DFT results

| crystal | system | theory | remark | Co 2p3/2 XPS peak position on a Fermi-referenced binding-energy scale calibrated with one measured line [eV] |
|---|---|---|---|---|
| adsorbate-free Co(0001) | surface Co atom (bonded to 9 Co, and to W of the adsorbate; 0.1 Å above the adsorbate-free surface's top heavy atom) beside reacted W(CO)6 (split into C5O5W (on Co) and CO (on Co)), adsorbed at an areal density of 1.19/nm² | PBEsol ΔSCF on r²SCAN+rVV10 geometries | its lab check passed, but had no case like this; its calibration, in a metal, may not carry over; other products may be lower; about the mean of a spin-split line | 778.17 |
| Si-terminated bare CoSi2(111) surface (outermost trilayer Si-Co-Si) | surface Co atom (bonded to 7 Si, and to Al of the adsorbate; 0.6 Å below the adsorbate-free surface's top heavy atom) beside reacted AlMe2Cl (split into CH3AlCl (on Co and Si) and CH3 (on Si)), adsorbed at an areal density of 0.91/nm² | PBEsol ΔSCF on r²SCAN+rVV10 geometries | its lab check passed, but had no case like this; its calibration, in a metal, may not carry over; other products may be lower | 778.56 |